DFT results

r²SCAN ΔSCF on HSE06 geometries predicts that an O atom (bonded to 2 Si at 1.67 to 1.68 Å with an angle of 142°; 2.9 Å from the defect's centre; 2.0 Å into the Si from the interface) at a regular Si-Si bond with added 2 H (charge 0; 1.3 Å into the Si from the interface) in a stack of SiO2 on (001) silicon (model 2) (remark: atoms' shifts narrowly missed their lab check; one small model of the interface; atoms move off their sites; the named bond stays whole, and another breaks; includes this model's interface dipole) has an O 1s core-level shift with respect to the mean binding energy in the interior of a-SiO2 without the defect of -1.52 eV.
r²SCAN ΔSCF predicts that the In-vacancy pair (In_Zn–V_Zn) in wurtzite zinc(II) oxide (space group P6_3mc) (charge -1, atom: O with 2 Zn at 1.91 Å and 1 In at 1.99 Å, 2.0 Å from the defect) (remark: such values missed their lab check) has an O 1s XPS chemical shift relative to the defect-free host of -0.93 eV, an initial-state contribution to the O 1s core-level shift relative to the perfect crystal of -0.94 eV and a ΔE_B(O 1s) due to final-state effects (vs. the pristine host) of 0.01 eV.
PBEsol ΔSCF on r²SCAN+rVV10 geometries gives a surface O atom (bonded to H and 3 La, and to Hf of the adsorbate; donating an H bond to N; 0.1 Å below the adsorbate-free surface's top heavy atom) beside the adsorbed product of the step O-H* + Hf(NMe2)4 → O-Hf(NMe2)3* + HNMe2 on hydroxylated h-La2O3(0001) with 10.0 OH nm⁻² (surface coverage 0.83 nm⁻²) (remark: its lab check passed, but had no case like this; one of several forms of this termination; the surface is metastable, as it has a lower form; the substrate's O line converged slowly; the product may have lower forms; a little less sure, as it converged slowly) an O 1s binding energy shift relative to the substrate peak of 1.84 eV.
HSE06 ΔSCF on r²SCAN geometries gives an O atom (neighbours Ga at 1.94 Å (which has 4 O), Zn at 2.04 Å (4 O), In at 2.26 Å (4 O), In at 2.32 Å (6 O); 2.91 Å from the defect) at an O vacancy holding one H (charge +1; as H on metal; the missing O was bonded to 2 In and 1 Zn; nearest metals In at 1.9 Å, In at 2.0 Å, In at 3.2 Å, Zn at 3.4 Å and In at 3.4 Å) in low-density non-crystalline InGaZnO4 (mass density 5.53 g/cm³) (remark: not checked against measurements; a learned potential made the glass; includes a lasting rearrangement of the glass; without the cell's charged background, about 0.2 eV higher per unit of positive charge) an O 1s binding energy relative to the average for oxygen in the defect-free film of -0.23 eV.
PBEsol ΔSCF on r²SCAN+rVV10 geometries gives an O atom (in C4H11O2Si; bonded to H and Si; accepting an H bond from O, donating an H bond to O) of the adsorbed product of the step O-Si(nPr)(OMe)2* + H2O → O-Si(nPr)(OH)(OMe)* + MeOH (earlier: Si(nPr)(OMe)3 binds at O-H and loses OMe as MeOH) on amorphous SiO2 with 4.1 OH per nm² (coverage 0.69 per nm²) (remark: not checked against measurements; one small patch, and a learned potential made the glass; the surface is metastable, as it has a lower form; the product may have lower forms) an O 1s XPS peak shift in binding energy, referenced to O with 2 bonded H neighbours in H2O vapour of -1.87 eV.
LAK ΔSCF on r²SCAN geometries gives an O atom (neighbours In at 2.03 Å (which has 5 O), Ga at 2.08 Å (4 O), In at 2.14 Å (6 O), In at 2.19 Å (6 O); H at 2.29 Å; 2.29 Å from the defect) at interstitial H (charge -1; as H on metal; nearest metals Ga at 1.8 Å, In at 1.8 Å, Zn at 2.9 Å, In at 3.0 Å and In at 3.3 Å) in amorphous oxide with a metal composition of In:Ga:Zn = 3:1:2 (remark: not checked against measurements; a learned potential made the glass; usually not the lowest form at this charge; without the cell's charged background, about 0.2 eV higher per unit of positive charge) an O 1s binding energy relative to the average for oxygen in the defect-free film of 0.01 eV.
PBEsol ΔSCF on r²SCAN geometries predicts that an O atom (bonded to 2 Ta at 1.92 to 2.08 Å and 1 Ti at 2.59 Å; 2.4 Å into the amorphous Ta2O5 from the electrode's outer plane) in a stack of amorphous Ta2O5 between TiN(001) electrodes with 5.2 more O per nm² (remark: atoms' shifts narrowly missed their lab check; one small model of the interface; the shift's zero is unsure by a few tenths of an eV) has an O 1s binding energy shift relative to the average in amorphous Ta2O5 at 3 to 5.5 Å from the metal of 0.11 eV, an initial-state contribution to the O 1s core-level shift relative to the mean line in the amorphous Ta2O5 at 3 to 5.5 Å from the metal of 0.31 eV and a final-state screening component of the O 1s XPS shift relative to the mean line 3–5.5 Å into the amorphous Ta2O5 from the metal of -0.20 eV.
LAK ΔSCF on r²SCAN geometries predicts that an O atom (bonded to 1 H at 0.97 Å, 1 Ti at 2.00 Å and 1 Hf at 2.39 Å; bonded to the added H; 2.1 Å into the amorphous HfO2 from the electrode's outer plane) at interstitial H (2.4 Å into the amorphous HfO2 from the electrode's outer plane) in a stack of amorphous HfO2 between TiN(001) electrodes with 5.2 more O per nm² (remark: atoms' shifts narrowly missed their lab check; one small model of the interface; the stack has a lower, rebuilt form; the shift's zero is unsure by a few tenths of an eV) has an O 1s core-level shift (CLS) referenced to the average binding energy 3 to 5.5 Å from the metal in amorphous HfO2 with the defect absent of 1.29 eV.
r²SCAN ΔSCF gives an O atom (of a hydroxyl; neighbours Zn at 1.98 Å (which has 4 O), In at 2.17 Å (5 O), Zn at 2.33 Å (5 O); H at 0.996 Å; 1.0 Å from the defect) at interstitial H (charge +1; as a hydroxyl; nearest metals Zn at 2.5 Å, In at 2.6 Å, Zn at 2.6 Å, Zn at 2.6 Å and Zn at 2.6 Å) in amorphous InZnO_x (In/Zn = 1/3) (remark: a learned potential made the glass; without the cell's charged background, about 0.2 eV higher per unit of positive charge) an O 1s binding energy relative to the average for oxygen in the defect-free film of 1.74 eV.
HSE06 ΔSCF on r²SCAN geometries gives an O atom (of a hydroxyl; neighbours Ga at 1.86 Å (which has 4 O), Ga at 1.96 Å (5 O); H at 0.989 Å; 0.99 Å from the defect) at interstitial H (charge -1; as a hydroxyl; nearest metals Ga at 2.4 Å, Ga at 2.4 Å, Ga at 2.4 Å, Ga at 2.5 Å and Ga at 2.8 Å) in amorphous oxide with a metal composition of In:Ga:Zn = 1:4:1 (remark: a learned potential made the glass; it may ionize in a larger cell; metals trap two of the electrons, and in HSE06 such forms are almost never as stable as charge +1; without the cell's charged background, about 0.2 eV higher per unit of positive charge) an O 1s binding energy relative to the average for oxygen in the defect-free film of 1.33 eV.
HSE06 ΔSCF on r²SCAN geometries predicts that a random atom in amorphous In-Ga-Zn oxide (In:Ga:Zn = 1:1:4) (defect-free) (remark: not checked against measurements; a learned potential made the glass) has a ΔE_B(O 1s) averaged over the 6 sites with a first coordination shell of 1 Ga and 2 Zn, measured from the mean O value in the film without defects of -0.10 eV, a ΔE_B(O 1s) averaged over the 4 sites with a first coordination shell of 1 Ga and 3 Zn, measured from the mean O value in the film without defects of 0.13 eV, an O 1s BE shift vs. the defect-free film's O mean (average of the 4 sites with 1 In, 1 Ga, and 1 Zn nearest neighbors) of -0.11 eV, a ΔE_B(O 1s) averaged over the 4 sites with a first coordination shell of 1 In and 3 Zn, measured from the mean O value in the film without defects of -0.03 eV, a ΔE_B(O 1s) relative to the O average in the defect-free film (mean of the 4 sites coordinated to 4 Zn) of -0.25 eV and a ΔE_B(Zn 2p) relative to the Zn average in the defect-free film (mean of 8 sites) of 0.03 eV.
HSE06 ΔSCF on r²SCAN geometries predicts that the C-O pair (C_i–O_i) in diamond cubic silicon (charge 0, atom: O with 3 Si at 1.75 to 1.86 Å, part of the defect) (remark: such values missed their lab check; one k-point can split like atoms by about 0.3 eV) has a ΔE_B(O 1s) relative to O_i (q = 0) of 1.51 eV.